rVV10 run on Ge3S4Se2 (P-3m1) finished: unit-cell edge length a = 3.551 Å, unit-cell edge length c = 17.73 Å, density = 4.324 g/cm³, average nearest-neighbour interatomic distance = 2.505 Å